{"formula": "CuHgS2", "sg": "#122", "xc": "r2SCAN", "magnetic moment [μB/atom]": 0.00}
{"formula": "Fe4Ni", "sg": "Fmmm", "xc": "r2SCAN", "width of the hyperbolic range of photon energy [eV]": 0.00, "chroma C*": 2, "lightness L*": 79, "redness a*": 0.00, "yellowness b*": 2, "least plasma energy over polarisations [eV]": 6.26}
{"formula": "N2Na2Zr", "sg": "#164", "xc": "rev-vdW-DF2", "magnetic moment [μB/atom]": 0.00}
{"formula": "Au4Ge4Sr3", "sg": "#71", "xc": "r2SCAN", "magnetic moment [μB/atom]": 0.00}
{"formula": "Au2Hf", "sg": "#139", "xc": "r2SCAN", "formation energy [eV/atom]": -0.60}
{"formula": "GdPd(010)", "sg": "#63", "xc": "r2SCAN", "surface energy [J/m2]": 0.96}
{"formula": "CN2Y6(40-1)", "sg": "#12", "xc": "r2SCAN+rVV10", "surface energy [J/m2]": 1.34}
{"formula": "α-cesium monoantimonide", "xc": "Boltzmann equation in r2SCAN", "mean width of the phonons, as a share of their frequency, at 300 K by the Boltzmann equation in r2SCAN [%]": 4.56}
{"formula": "Er7FeI12", "sg": "R-3", "xc": "r2SCAN", "formation energy [eV/atom]": -1.35}
{"formula": "B6V5", "sg": "#65", "xc": "r2SCAN with the coupling to phonons", "Sommerfeld coefficient γ in r2SCAN, with any correction for spin-orbit coupling [mJ/(mol K²)]": 10.87}
{"formula": "InPd2Se3(0001)", "sg": "#164", "xc": "r2SCAN", "surface energy [J/m2]": 0.26}
{"formula": "BiSc2Te", "sg": "#166", "xc": "r2SCAN", "formation energy [eV/atom]": -1.07}